With r²SCAN+rVV10 on rescaled r²SCAN geometries, we obtain for F bound to the Ta vacancy in cubic TaC (Fm-3m) (F next to 5 Ta and 7 C, host C displaced off the lattice sites, including the vacancy's formation, F taken from F2 gas, removed Ta referred to the pure element) (remark: not checked against measurements) a dissolution energy neglecting zero-point vibrations of 3.20 eV and a heat of solution with the ZPE correction calculated in r2SCAN of 3.21 eV. Calculations on one triplet O2 molecule in densified a-SiO2 (most stable site in a single supercell, center 2.57 Å from the nearest unperturbed host atom, shortest guest–host distance d(O–O) = 2.79 Å) with PBE0-D3(BJ) on r²SCAN+rVV10 geometries (remark: not checked against measurements; the glass is a bond-switching model; the search can miss sites where the gas takes an electron or reacts) yield a solution energy E_sol (gas-phase reference, negative = bound) of 0.03 eV. With DD-PBE0 on r²SCAN geometries, we obtain for an extra ruthenium atom in amorphous SiOₓ where x = 1.5 (charge q = -1, EF − E_VBM = Eg/2, mean of the per-cell minimum-energy sites) (remark: not checked against measurements; the glass is a bond-switching model) a solution energy relative to a free Ru atom of -2.31 eV. With optB86b-vdW on r²SCAN geometries, we obtain for a Ni-for-Ti substitution in orthorhombic TiSi2 (Fddd) (remark: not checked against measurements) a heat of solution of nickel (references: bulk Ni and bulk Ti) of 2.08 eV. With PBEsol on r²SCAN geometries, we obtain for interstitial W in amorphous TaN (largest interstitial voids as initial sites, relaxed, arithmetic mean over sites) (remark: not checked against measurements; a learned potential made the glass; the glass settled further at some sites) a solution energy with bulk tungsten as the reference state of 0.78 eV. Calculations on an extra In atom in silicon-rich hydrogenated amorphous silicon nitride (SiN:H) with 13% H (charge +1, Fermi level at mid-gap, mean over cells' lowest sites) with r2SCAN (remark: not checked against measurements; the glass is a bond-switching model) yield a solution energy with bulk indium as the reference state of 1.21 eV and a solution energy relative to a free In atom of -1.19 eV. With RPBE on r²SCAN geometries, we obtain for a Rh-for-Sc substitution in cubic Al3Sc (Pm-3m) (remark: not checked against measurements) a heat of solution of rhodium (references: bulk Rh and bulk Sc) of 0.70 eV. With DD-PBE0 on r²SCAN geometries, we obtain for an extra Na atom in amorphous SiO2 (charge +1, Fermi level at mid-gap, mean over cells' lowest sites) (remark: not checked against measurements; a learned potential made the glass) a solution energy relative to a free Na atom of -3.39 eV. Calculations on C bound to the Al vacancy in tetragonal TiAl (P4/mmm) (C surrounded by 4 Ti and 1 Al, including the cost of creating the vacancy, relative to C in diamond and pure elemental Al) with RPBE on rescaled r²SCAN geometries (remark: not checked against measurements; run without spin, though r2SCAN would give the crystal moments) yield a dissolution energy neglecting zero-point vibrations of 1.85 eV. Calculations on one Ne atom in HfSiO4 with an amorphous structure (guest in the most stable position of one cell, its centre 2.74 Å from the nearest atom of the empty glass, nearest guest–host pair Ne–O at 2.75 Å) with PBE0-D3(BJ) on r²SCAN+rVV10 geometries (remark: not checked against measurements; a learned potential made the glass) yield a solution energy E_sol (gas-phase reference, negative = bound) of -0.04 eV. Calculations on an extra La atom in amorphous AlN (charge +1, Fermi level at mid-gap, mean over cells' lowest sites) with HSE06 on r²SCAN geometries (remark: not checked against measurements; a learned potential made the glass; the glass settled further in some cells) yield a solution energy relative to a free La atom of -4.42 eV. Calculations on a Si-for-Ti substitution in tetragonal TiAlN2 (I41/amd) (ordered alloy) with RPBE on r²SCAN geometries (remark: not checked against measurements) yield a heat of solution of silicon (references: bulk Si and bulk Ti) of 3.12 eV. Calculations on an interstitial In in organosilicate glass (SiCOH) with a methyl-to-Si ratio of 1 (charge q = +2, EF − E_VBM = Eg/2, mean of the per-cell minimum-energy sites) with r2SCAN (remark: not checked against measurements; the glass is a bond-switching model) yield a solution energy with bulk indium as the reference state of 4.88 eV and a solution energy relative to a free In atom of 2.48 eV. With r²SCAN+rVV10, we obtain for one CO2 molecule in hydrogenated amorphous SiC with 42 atomic percent hydrogen (simulated as Si40C44H60) (guest in the most stable position of one cell, its centre 2.87 Å from the nearest atom of the empty glass, nearest guest–host pair O–H at 2.44 Å) (remark: not checked against measurements; the glass is a bond-switching model; for the intact gas, which may also react with the glass) a solution energy E_sol (gas-phase reference, negative = bound) of -0.44 eV and a solution-energy zero-point correction ΔE_ZPE of 0.02 eV. Calculations on Mo on Si's site in NiSi (Pnma) (rich limits set by the pure elements or spontaneous vacancies, ignoring other compounds) with RPBE on r²SCAN geometries (remark: not checked against measurements) yield a dissolution energy of Mo from bulk Mo (Ni-rich) of 1.78 eV and a dissolution energy of Mo from bulk Mo (Si-rich) of 2.71 eV. Calculations on one Xe atom in non-crystalline SiOCN with 11 atom % H (represented by Si40O40N18C10H14) (guest in the most stable position of one cell, its centre 2.95 Å from the nearest atom of the empty glass, nearest guest–host pair Xe–H at 2.97 Å) with rev-vdW-DF2 on r²SCAN+rVV10 geometries (remark: not checked against measurements; the glass is a bond-switching model) yield a solution energy E_sol (gas-phase reference, negative = bound) of -0.39 eV. With rev-vdW-DF2 on r²SCAN+rVV10 geometries, we obtain for one Ar atom in Al3O3N with an amorphous structure (guest in the most stable position of one cell, its centre 2.14 Å from the nearest atom of the empty glass, nearest guest–host pair Ar–O at 2.50 Å) (remark: not checked against measurements; a learned potential made the glass) a solution energy E_sol (gas-phase reference, negative = bound) of 2.07 eV. Calculations on one Xe atom in BPSG (Si28B6P4O75 model, Si:B:P = 14:3:2) (guest in the most stable position of one cell, its centre 2.95 Å from the nearest atom of the empty glass, nearest guest–host pair Xe–O at 3.20 Å) with rev-vdW-DF2 on r²SCAN+rVV10 geometries (remark: not checked against measurements; the glass is a bond-switching model) yield a solution energy E_sol (gas-phase reference, negative = bound) of -0.04 eV. With r2SCAN, we obtain for a single added Cu atom in borophosphosilicate glass of composition B:P:Si = 3:2:14 (charge q = -1, EF − E_VBM = Eg/2, mean of the per-cell minimum-energy sites) (remark: not checked against measurements; the glass is a bond-switching model) a solution energy with bulk copper as the reference state of 3.03 eV and a solution energy relative to a free Cu atom of -0.86 eV. With RPBE on rescaled r²SCAN geometries, we obtain for Br at an interstitial site in tetragonal CuAl2 (I4/mcm) (most stable site, Br next to 4 Al and 4 Cu, host Al displaced off the lattice sites, Br taken from Br2 gas) (remark: not checked against measurements; the small cell strains the interstitial, raising its energy) a dissolution energy neglecting zero-point vibrations of 2.47 eV and a heat of solution with the ZPE correction calculated in r2SCAN of 2.49 eV. With r²SCAN+rVV10 on rescaled r²SCAN geometries, we obtain for C bound to the Si vacancy in cubic RuSi (Pm-3m) (C with 1 Si and 4 Ru neighbors, incl. vacancy formation, μ_C from diamond, μ_Si from pure Si) (remark: not checked against measurements) a dissolution energy neglecting zero-point vibrations of 3.06 eV. With RPBE on r²SCAN geometries, we obtain for Ta on Mo's site in MoSi2 (I4/mmm) (remark: not checked against measurements; may not be converged with the cell's size) a heat of solution of tantalum (references: bulk Ta and bulk Mo) of 0.38 eV. With PBE0-D3(BJ) on r²SCAN+rVV10 geometries, we obtain for one CO molecule in non-crystalline SiCN hydrogenated to 39 at.% H (cell formula Si36N22C28H54) (guest in the most stable position of one cell, its centre 2.96 Å from the nearest atom of the empty glass, nearest guest–host pair C–H at 2.66 Å) (remark: not checked against measurements; the glass is a bond-switching model; for the intact gas, which may also react with the glass) a solution energy E_sol (gas-phase reference, negative = bound) of -0.39 eV. With r²SCAN+rVV10, we obtain for one H2O molecule in Si27C18O45H54 model of organosilicate glass (SiCOH) with a methyl-to-silicon ratio of 2:3 (guest in the most stable position of one cell, its centre 1.96 Å from the nearest atom of the empty glass, nearest guest–host pair H–O at 2.15 Å) (remark: not checked against measurements; the glass is a bond-switching model) a solution energy E_sol (gas-phase reference, negative = bound) of -0.50 eV and a solution-energy zero-point correction ΔE_ZPE of 0.08 eV.